Calculated properties

Crystal	Symmetry	System	Method	Remark	Result	experiment
trigonal MoCo2Au2	P-3m1, No. 164	-	LDA (VWN)	-	density of states within about 0.2 eV of the Fermi level 1.141 states/eV per atom; spin polarisation near the Fermi level -31.33 %; largest spin moment on one atom 1.162 μB	-
ScPtPdZn	I-4m2	-	BLYP	-	density of states within about 0.2 eV of the Fermi level 0.505 states/eV per atom; mean Fermi velocity 4.808 10⁵ m/s	-
hexagonal Ti6ZnAs2	P-62m, No. 189	-	r2SCAN+SOC	-	density of states within about 0.2 eV of the Fermi level 0.668 states/eV per atom	-
1T-TaSe2	P-3m1	+2% uniaxial strain along [1-100]	vdW-DF3-opt2	-	density of states within about 0.2 eV of the Fermi level 0.537 states/eV per atom; mean Fermi velocity 5.116 10⁵ m/s; energy relative to the unstrained cell 3.268 meV/atom; uniaxial stress, positive in tension 2.449 GPa	-
Ca2AgSi	Fm-3m	-	WC	-	density of states within about 0.2 eV of the Fermi level 0.423 states/eV per atom; mean Fermi velocity 5.404 10⁵ m/s	-
tetragonal LaAgSi	I-4m2, No. 119	-	WC	-	density of states within about 0.2 eV of the Fermi level 0.753 states/eV per atom	-
tetragonal AuTi2As3	P-4m2, No. 115	-	DFT (r2SCAN)	-	density of states within about 0.2 eV of the Fermi level 0.497 states/eV per atom	-
tetragonal Ti3In2Al	P4/mmm, No. 123	with the lattice vectors of Sc3In2Al	hybrid DFT (HSE06)	-	density of states within about 0.2 eV of the Fermi level 0.588 states/eV per atom	-
rhombohedral SnCu	R-3m, No. 166	-	WC	-	density of states within about 0.2 eV of the Fermi level 0.367 states/eV per atom; mean Fermi velocity 12.29 10⁵ m/s	-
orthorhombic LaYPt2	Amm2, No. 38	-	hybrid DFT (HSE06)	-	density of states within about 0.2 eV of the Fermi level 0.556 states/eV per atom; mean Fermi velocity 5.448 10⁵ m/s	-
SrGaN	P4/nmm	-	optB88-vdW	-	density of states within about 0.2 eV of the Fermi level 0.165 states/eV per atom; shear modulus (Hill average) 39.68 GPa; Young's modulus (Hill average) 97.71 GPa; elastic constant C11 107.3 GPa; elastic constant C12 26.07 GPa; elastic constant C13 27.35 GPa	-
orthorhombic NbPt2	Immm, No. 71	+3% [010] uniaxial strain, lateral dimensions fixed	r2SCAN+SOC	-	density of states within about 0.2 eV of the Fermi level 0.544 states/eV per atom; mean Fermi velocity 6.086 10⁵ m/s; energy relative to the unstrained cell 16.35 meV/atom; uniaxial stress, positive in tension 10.60 GPa	-
monoclinic NbW2CN2	Cm, No. 8	-	DFT (LDA)	-	density of states within about 0.2 eV of the Fermi level 0.294 states/eV per atom	-
C11b MoGe2	-	+3% [001]/[100] shear strain	LDA+SOC	-	density of states within about 0.2 eV of the Fermi level 0.253 states/eV per atom; mean Fermi velocity 3.871 10⁵ m/s	-
white tin (Sn)	-	+1.5% strain applied along the [110] axis	hybrid DFT (HSE06)	-	density of states within about 0.2 eV of the Fermi level 0.422 states/eV per atom; mean Fermi velocity 14.18 10⁵ m/s	-
monoclinic SrLaO4	Cm, No. 8	-	SOGGA	doubtful: the average over energy may be far from the value at the Fermi level itself, and can even change the other way	density of states within about 0.2 eV of the Fermi level 1.116 states/eV per atom	-
cubic In4LaY	F-43m, No. 216	-	hybrid DFT (HSE06)	-	density of states within about 0.2 eV of the Fermi level 0.399 states/eV per atom	-
rhombohedral LaCaPtAl	R3m, No. 160	-	hybrid DFT (HSE06)	-	density of states within about 0.2 eV of the Fermi level 0.773 states/eV per atom	-
hexagonal WNbGe2	P-6m2, No. 187	-	DFT-PBEsol	-	density of states within about 0.2 eV of the Fermi level 0.542 states/eV per atom; mean Fermi velocity 4.230 10⁵ m/s; shear modulus (Hill average) 54.44 GPa; Young's modulus (Hill average) 148.9 GPa; elastic constant C11 196.7 GPa; elastic constant C12 159.4 GPa	-
tetragonal TiTaZn4	P4/mmm, No. 123	-	OFR2	-	density of states within about 0.2 eV of the Fermi level 0.456 states/eV per atom	-
orthorhombic AuAl	Pnma, No. 62	-	DFT (LDA)	-	density of states within about 0.2 eV of the Fermi level 0.230 states/eV per atom	-
Ag	-	-0.8% strain applied along the [111] axis	WC	-	density of states within about 0.2 eV of the Fermi level 0.269 states/eV per atom; mean Fermi velocity 14.03 10⁵ m/s; Drude plasma energy (mean over directions) 9.060 eV; Drude plasma energy (in the basal plane) 9.046 eV; Drude plasma energy (along c) 9.088 eV; resistivity times mean free path, ρλ (mean over directions) 8.556 10⁻¹⁶ Ω m²	unstrained Ag (Fm-3m): plasma energy 9.02 eV (Drude fit to optical data), plasma energy 9.1 eV (Drude model parameter), plasma energy 8.88 eV (Drude fit to reflectance)
tetragonal CaCoMnGe2	I-4m2, No. 119	(001) in-plane biaxial strain of +1.5%	PBEsol+SOC	-	density of states within about 0.2 eV of the Fermi level 0.554 states/eV per atom; largest spin moment on one atom 2.432 μB; largest orbital moment on one atom, in size 0.024 μB	-
tetragonal LaCo2B2	I4/mmm, No. 139	(001) in-plane biaxial strain of -3%	hybrid DFT (HSE06)	-	density of states within about 0.2 eV of the Fermi level 0.318 states/eV per atom; energy relative to the unstrained cell 26.85 meV/atom; mean in-plane stress, positive in tension -11.28 GPa	-
monoclinic WP2	C2/m, No. 12	+5.4% [100]/[010] shear strain	hybrid DFT (HSE06)	-	density of states within about 0.2 eV of the Fermi level 0.183 states/eV per atom	-
Ti3Rh2Pd	P4/mmm	-	DFT (LDA)	-	density of states within about 0.2 eV of the Fermi level 1.329 states/eV per atom; largest spin moment on one atom 0.000 μB	-
rhombohedral AgTlSe2	R-3m, No. 166	(11-20) in-plane biaxial strain of -1.2%	DFT (r2SCAN)	-	density of states within about 0.2 eV of the Fermi level 0.584 states/eV per atom; mean Fermi velocity 4.920 10⁵ m/s; energy relative to the unstrained cell 1.816 meV/atom; mean in-plane stress, positive in tension -1.072 GPa	-
monoclinic Ca2HfZrSbP3	Pm, No. 6	(001)-plane biaxial strain: +1%, cell clamped out of plane	DFT (r2SCAN)	-	density of states within about 0.2 eV of the Fermi level 0.133 states/eV per atom; energy relative to the unstrained cell 2.509 meV/atom; mean in-plane stress, positive in tension 1.736 GPa	-
hexagonal MnPd5	P-62m, No. 189	+6.75% [1-100]/[11-20] shear strain	HISS	not the ground state	density of states within about 0.2 eV of the Fermi level 0.404 states/eV per atom; spin polarisation near the Fermi level -53.35 %; largest spin moment on one atom 4.547 μB; energy relative to the unstrained cell 10.37 meV/atom; shear stress 3.362 GPa	-
TaTiSi	I4/mmm	-	optB88-vdW	-	density of states within about 0.2 eV of the Fermi level 0.613 states/eV per atom	-
Mg2Sc2Au3Zn	P-4m2	-	DFT (r2SCAN)	-	density of states within about 0.2 eV of the Fermi level 0.480 states/eV per atom	-
tetragonal OsTl2	I4/mmm, No. 139	-	vdW-DF3-opt1	-	density of states within about 0.2 eV of the Fermi level 1.022 states/eV per atom; mean Fermi velocity 2.966 10⁵ m/s	-